{"compound": "alpha-Mg2C3(100)", "system": "7.9 Å film", "method": "PBEsol+D3(BJ)", "electron affinity [eV]": 3.89}
{"compound": "AlInPd2", "system": "(110)-oriented slab, about 9 Å thick, with Zn for the outermost Al", "method": "r2SCAN", "remark": "doubtful", "density of states within about 0.2 eV of the Fermi level [states/eV per atom]": 0.382}